{"compound": "monoclinic HfSnS₄", "space_group": "P2/m", "method": "r2SCAN+rVV10", "calculated minimum direct band gap [eV]": 1.10}
{"compound": "cubic KBaCeTaO₆", "space_group": "F4̄3m", "method": "r2SCANh", "calculated minimum direct band gap [eV]": 3.40, "calculated band gap with SOC [eV]": 3.32, "ρ [g cm⁻³]": 6.55, "energy relative to competing phases [meV atom⁻¹]": 14}
{"compound": "orthorhombic K₂PtSb₂", "space_group": "Cmcm", "method": "hybrid DFT (HSE06)", "calculated minimum direct band gap [eV]": 0.90}
{"compound": "RaO", "space_group": "P63/mmc", "method": "hybrid DFT (HSE06)", "calculated minimum direct band gap [eV]": 2.46, "calculated band gap with SOC [eV]": 2.31}
{"compound": "orthorhombic Rb₂SnS₃", "space_group": "Cmc2₁", "method": "r2SCAN+rVV10", "calculated minimum direct band gap [eV]": 1.66}
{"compound": "monoclinic Sn₄Se₉", "space_group": "C2/m", "method": "r2SCAN+rVV10", "calculated minimum direct band gap [eV]": 0.48}
{"compound": "orthorhombic La₃Fe₂CrO₉", "space_group": "I2₁2₁2₁", "method": "r2SCAN+U", "calculated minimum direct band gap [eV]": 2.41}
{"compound": "cubic KMn₂(PO₄)₃", "space_group": "P2₁3", "method": "r2SCAN+U", "calculated minimum direct band gap [eV]": 1.95}
{"compound": "monoclinic MgGeV₂O₈", "space_group": "C2/m", "method": "hybrid DFT (HSE06)", "calculated minimum direct band gap [eV]": 5.04, "ρ [g cm⁻³]": 3.86, "energy relative to competing phases [meV atom⁻¹]": 29}
{"compound": "cubic Ca₃MgSe₄", "space_group": "Pm3̄m", "method": "r2SCAN+rVV10", "calculated minimum direct band gap [eV]": 1.82}
{"compound": "Ba2HoGaSe5", "space_group": "P-1", "method": "hybrid DFT (HSE06)", "remark": "4f levels left out", "calculated minimum direct band gap [eV]": 2.82, "calculated band gap with SOC [eV]": 2.38}
{"compound": "In4TeSe5", "space_group": "P2", "method": "r2SCAN+rVV10", "calculated minimum direct band gap [eV]": 0.79}